DFT results

crystal & symmetry & case & method & remark & substitution energy [eV] \\
\hline
copper(I) tetracyanoborate & P$\bar{4}$3m & chlorine substituting for copper (ClCu), 1-in-4 replacement & HSE06 hybrid DFT & doubtful & 3.33 \\
wolframite-type gallium tantalate & - & rhodium substituting for tantalum (RhTa), 1-in-4 replacement & SCAN+rVV10 & doubtful: it includes the strain energy of another functional's geometry & 8.95 \\
Rh3Sn & Pm-3m & Sb substituting for Sn, 1 in 8 & PET-OMat-S (machine-learned potential) & - & -0.07 \\
Ta2GaC MAX phase & P63/mmc & Ag substituting for Ta, 1 in 16 & OFR2 & doubtful: it includes the strain energy of another functional's geometry & 2.98 \\
Ge$_{4}$SSe$_{3}$ & P2$_{1}$ & iodine substituting for selenium (ISe) (site 1 of 3), 1-in-12 replacement & HSE06 hybrid DFT & doubtful: it includes the strain energy of another functional's geometry & 1.42 \\
GaCd$_{2}$CuTe$_{4}$ & I$\bar{4}$2m & indium substituting for cadmium (InCd), 1-in-8 replacement & r2SCAN+SOC & doubtful: it includes the strain energy of another functional's geometry & 0.93 \\
Zr$_{5}$Te$_{4}$ & I4/m & manganese substituting for zirconium (MnZr) (12-fold site), 1-in-15 replacement & DFT-LDA & doubtful: it includes the strain energy of another functional's geometry & 1.77 \\
silver dichromate & P$\bar{1}$ & molybdenum substituting for chromium (MoCr) (site 1 of 2), 1-in-8 replacement & DFT (PBEsol) & doubtful: the cells may differ in a second way, such as a distortion that only some of them made, so their differences needn't come from the stated change & -0.47 \\
IrGe$_{4}$ & P3$_{1}$21 & silver substituting for iridium (AgIr), 1-in-6 replacement & DFT (PBEsol) & - & 2.25 \\
SnAg$_{2}$Au & P4/mmm & indium substituting for tin (InSn), 1-in-8 replacement & OFR2 & doubtful: it includes the strain energy of another functional's geometry & -0.32 \\
MoScCa$_{2}$O$_{6}$ & C2/m & vanadium substituting for molybdenum, 1-in-4 replacement & r2SCAN meta-GGA & - & -1.85 \\
Ga$_{4}$In$_{3}$P$_{6}$As & Imm2 & silicon substituting for phosphorus (SiP) (site 3 of 6), 1-in-12 replacement & PET-OMAD-S (machine-learned potential) & - & 1.48 \\
PbO & P63mc & Bi substituting for Pb (site 2 of 2), 1 in 16 & r2SCAN+rVV10+SOC & - & 1.24 \\
TlKO$_{2}$ & R$\bar{3}$m & hydrogen substituting for oxygen (HO), 1-in-26 replacement & WC & doubtful: it includes the strain energy of another functional's geometry & 2.86 \\
HgPb$_{5}$Te$_{6}$ & C2/m & sulfur substituting for tellurium (STe) (site 1 of 2), 1-in-24 replacement & DFT (PBEsol) & - & -0.21 \\
Al$_{4}$Np & C2/c & zinc substituting for aluminum (ZnAl) (12-fold site), 1-in-24 replacement & DFT-LDA & not the ground state; doubtful: it includes the strain energy of another functional's geometry & 0.48 \\